Simulation summary

r2SCAN gives Zr3ON (R-3) a relative width of the superconducting gap distribution on the Fermi surface in r2SCAN, with any spin-orbit coupling correction of 28 %, a r2SCAN London penetration depth λ_L in the clean limit, including any SOC correction of 85 nm, a ξ_clean (r²SCAN, incl. spin-orbit coupling correction, if any) of 46 nm, a λ_ep⟨(ħω)²⟩ in r²SCAN, including any correction for spin–orbit coupling of 680 meV² and a logarithmic average phonon frequency ω_log in r2SCAN, including any spin-orbit correction of 25.7 meV. r2SCAN, from the Fermi surface predicts that Y2TiN3 (P63/mmc) has a ⟨ω_p⟩ of 3.54 eV.